According to B3LYP-D4/C-PCM with 12 explicit outer waters, the aqueous species Bi(C₆H₄O₂)(H₂O)₃⁺ (roughly square pyramidal, singlet, ligand bound by 2 phenolic O; ligand, in any protonation state: catecholate) has a mean bond length from Bi to the ligand's phenolic O of 2.226 Å, a mean bond length ⟨Bi–O_w⟩ of 2.444 Å, a total number of HBs donated to the outer solvating waters of 6 and a n_HB accepted from outer-shell waters of 5.